With r²SCAN+rVV10, we obtain for a-Si0.55Al0.45O0.92N0.57 (remark: a learned potential made the glass) an optical dielectric constant of 3.16 and a static relative permittivity of 7.84.
With r²SCAN+rVV10, we obtain for a-Hf0.74Si0.26O2 (remark: a learned potential made the glass; this method failed its lab check; its conductivities tend to be low) an AF thermal conductivity at 300 K of 0.678 W/mK and a thermal diffusivity κ/(ρc) at 300 K of 0.293 mm²/s.
Calculations on amorphous Al67Zr27Nb6 oxide with r²SCAN+rVV10 (remark: a learned potential made the glass) yield a Cahill–Pohl κ_min at 300 K of 1.3 W/mK, a Cahill-Pohl minimum thermal conductivity at high temperature of 1.6 W/mK, a longitudinal acoustic (LA) sound velocity vLA of 7.11 km s⁻¹ and a transverse acoustic velocity of 3.73 km s⁻¹.
Calculations on amorphous Hf67Si26Zr7 oxide with r²SCAN+rVV10 (remark: a learned potential made the glass) yield an optical dielectric constant of 3.74 and a static relative permittivity of 14.9.
With r²SCAN+rVV10, we obtain for a-Si0.29C0.34N0.18H0.19 (mass density 2.584 g cm⁻³) (remark: a learned potential made the glass) a constant-volume specific heat (harmonic approximation, 100 K) of 0.170 kJ/(kg K), a constant-volume specific heat (harmonic approximation, 150 K) of 0.337 kJ/(kg K), a constant-volume specific heat (harmonic approximation, 200 K) of 0.501 kJ/(kg K), a constant-volume specific heat (harmonic approximation, 250 K) of 0.651 kJ/(kg K), a constant-volume specific heat (harmonic approximation, 300 K) of 0.783 kJ/(kg K) and a constant-volume specific heat (harmonic approximation, 400 K) of 0.991 kJ/(kg K).
With HSE06, we obtain for interstitial Cu in amorphous SnO2 (mean over sites) (remark: this method failed its lab check; a learned potential made the glass) an E(+3/+2) - E_VBM of 0.53 eV and an E_CBM - E(+3/+2) of 1.77 eV.
Calculations on a-Al0.46Si0.4Ta0.14O1.5N0.22 with r2SCAN (remark: a learned potential made the glass) yield a formation energy E_f of -2.726 eV per atom.
With r²SCAN+rVV10, we obtain for a-Ge49Se22Te22Sb7 (remark: a learned potential made the glass) a constant-volume specific heat (harmonic approximation, 100 K) of 0.204 kJ/(kg K), a constant-volume specific heat (harmonic approximation, 150 K) of 0.238 kJ/(kg K), a constant-volume specific heat (harmonic approximation, 200 K) of 0.254 kJ/(kg K), a constant-volume specific heat (harmonic approximation, 250 K) of 0.262 kJ/(kg K), a constant-volume specific heat (harmonic approximation, 300 K) of 0.267 kJ/(kg K) and a constant-volume specific heat (harmonic approximation, 400 K) of 0.272 kJ/(kg K).